DFT results

DFT-PBEsol predicts that CoIn (Pm-3m) has a calculated energy band gap of 0.00 eV.

DFT-PBEsol predicts that orthorhombic Al₃GaIn₂Sb₆ (C222, No. 21) has a calculated direct gap E_g,dir of 0.512 eV.